- gamma-MoNi₃(001) surface, film 8.8 angstroms in thickness: AM05 (remark: doubtful: it includes the strain energy of another functional's geometry) surface energy per unit area 3.30 J m⁻²
- AgCu4 (P4/nmm), (100) surface, 10.8 Å film: HSE12s (remark: doubtful: it includes the strain energy of another functional's geometry) surface energy per unit area 1.16 J m⁻²
- orthorhombic Zn₃SSeTe(100) surface (Imm2), film 8.1 angstroms in thickness: r2SCAN+D3(BJ) (remark: doubtful: it includes the strain energy of another functional's geometry) surface energy per unit area 0.50 J m⁻²
- orthorhombic B₅PAs₂Sb₂(010) surface (Imm2), film 3.5 angstroms in thickness: MS-PBEl (remark: doubtful: it includes the strain energy of another functional's geometry) surface energy per unit area 0.93 J m⁻²
- tetragonal ordered Hf₀.₈Zr₀.₂Co(101) surface (P4/mmm), film 9.2 angstroms in thickness: r2SCAN+rVV10 (remark: doubtful: it includes the strain energy of another functional's geometry) surface energy per unit area 2.84 J m⁻²
- cubic MgYHgTl(110) surface (F4̄3m), film 7.6 angstroms in thickness: DFT-r2SCAN (remark: doubtful: it includes the strain energy of another functional's geometry) surface energy per unit area 0.75 J m⁻²
- trigonal YGaGe(112̄0) surface (P3m1), film 8.2 angstroms in thickness: DFT-HSE06 (remark: doubtful: it includes the strain energy of another functional's geometry) surface energy per unit area 0.91 J m⁻²
- Ta3Pt4 (I4/mmm), (110) surface, 11.9 Å film: r2SCAN+SOC (remark: doubtful: it includes the strain energy of another functional's geometry) surface energy per unit area 1.99 J m⁻²
- tetragonal ZrTi₂Nb₂N₅(110) surface (I4mm), film 6.5 angstroms in thickness: DFT-r2SCAN surface energy per unit area 1.46 J m⁻²
- tetragonal CaZrV₂O₈(100) surface (I4̄m2), film 3.5 angstroms in thickness: r2SCAN+D3(BJ)-ATM surface energy per unit area 0.80 J m⁻²
- tetragonal UCuSb₂(100) surface (P4/nmm), film 12.9 angstroms in thickness: MACE-MPA-0 (machine-learned potential) surface energy per unit area 0.87 J m⁻²
- tetragonal MgNi₂Si₂(100) surface (I4/mmm), film 5.7 angstroms in thickness: DFT-PBEsol surface energy per unit area 1.56 J m⁻²
- tetragonal Ti₄SiBi₂(101) surface (I4/mcm), film 6.6 angstroms in thickness: optB88-vdW (remark: doubtful: it includes the strain energy of another functional's geometry) surface energy per unit area 1.56 J m⁻²
- B11 TiAg(101) surface (P4/nmm), film 8.1 angstroms in thickness: rMS-RPBEl (remark: doubtful: it includes the strain energy of another functional's geometry) surface energy per unit area 1.70 J m⁻²
- cubic NiSbTe(001) surface (P2₁3), film 12.5 angstroms in thickness: DFT-HSE06 (remark: doubtful: it includes the strain energy of another functional's geometry) surface energy per unit area 0.43 J m⁻²
- tetragonal HfTa₂Mn₃(110) surface (P4/mmm), film 6.5 angstroms in thickness: MACE-MPA-0 (machine-learned potential) surface energy per unit area 2.36 J m⁻²